Q: What does r2SCAN meta-GGA give for AlB<sub>2</sub>N<sub>2</sub>P (#119) (uniaxial [110] strain of +1.5%)?
A: The mean transverse strain is -0.358 %.

Q: What does r2SCAN meta-GGA give for trigonal BaSi<sub>2</sub> (#164) (uniaxial [0001] strain of +1.2%)?
A: The mean transverse strain is -0.196 %.

Task: estimate the r2SCAN+D3(BJ) result for 4H-SnS<sub>2</sub> (uniaxial [11-20] strain of -3.6%).
Answer: mean transverse strain 0.882 %

Q: What does r2SCAN meta-GGA give for scheelite-type CaMoO4 (I41/a) (+1% uniaxial strain along [001])?
A: The mean transverse strain is -0.227 %.

Task: estimate the r2SCAN meta-GGA result for infinite-layer CuSrO<sub>2</sub> (uniaxial [110] strain of +3.6%).
Answer: mean transverse strain -0.779 %

Task: estimate the r2SCAN+D3(BJ) result for laitakarite (Bi4Se3) (R-3m) (-4.5% uniaxial strain along [1-100]).
Answer: mean transverse strain 1.911 %

Task: estimate the HSE06 hybrid DFT result for Hg<sub>2</sub>Cd<sub>2</sub>MgSe<sub>5</sub> (#119) (uniaxial [110] strain of -2.4%).
Answer: mean transverse strain 1.000 %

Task: estimate the r2SCAN meta-GGA result for Ga<sub>2</sub>PSb (#156) (uniaxial [1-100] strain of -1%).
Answer: mean transverse strain 0.213 %

Task: estimate the r2SCAN meta-GGA result for TiHfSi (#129) (uniaxial [110] strain of +2.4%).
Answer: mean transverse strain -0.466 %

Q: What does HSE06 hybrid DFT give for Ba4Ge3O10 (I4/mmm) (+1.5% uniaxial strain along [110])?
A: The mean transverse strain is -0.288 %.

Task: estimate the r2SCAN meta-GGA result for Ta3Sn (Pm-3n) (-0.5% uniaxial strain along [111]) (remark: doubtful: the k-mesh, or the interpolation on it, may be too coarse).
Answer: mean transverse strain 0.257 %

Task: estimate the HSE06 hybrid DFT result for Cd5S3Te2 (I-4m2) (-1.5% uniaxial strain along [001]).
Answer: mean transverse strain 0.594 %

Task: estimate the HSE06 hybrid DFT result for ZnMg<sub>5</sub>Te<sub>6</sub> (#162) (uniaxial [0001] strain of +1%).
Answer: mean transverse strain -0.230 %

Q: What does r2SCAN meta-GGA give for NbSr<sub>2</sub>O<sub>4</sub> (#139) (uniaxial [110] strain of -1%)?
A: The mean transverse strain is 0.344 %.

Q: What does r2SCAN meta-GGA give for In7PAs6 (R3m) (+2% uniaxial strain along [11-20])?
A: The mean transverse strain is -0.551 %.

Q: What does r2SCAN meta-GGA give for InAuS<sub>2</sub> (#166) (uniaxial [0001] strain of -1%)?
A: The mean transverse strain is 0.481 %.